First-principles data

a-HfO₂ with F coverage of 6.7 nm⁻², Ru atom (bonded to 10 C, and to Hf of the surface) of intact adsorbed RuCp2, coverage 0.84 per nm² by r2SCAN ΔSCF on r2SCAN+rVV10 geometries (remark: not checked against measurements; one small patch, and a learned potential made the glass; the surface is metastable, as it has a lower form; less sure for a transition metal in a compound) => core-level Ru 3d5/2 binding-energy shift (relative to Ru bonded to 10 C in gaseous RuCp2) 0.53 eV, initial-state part of the Ru 3d5/2 shift (relative to Ru bonded to 10 C in gaseous RuCp2) 1.59 eV, final-state (screening) part of the Ru 3d5/2 shift (relative to Ru bonded to 10 C in gaseous RuCp2) -1.06 eV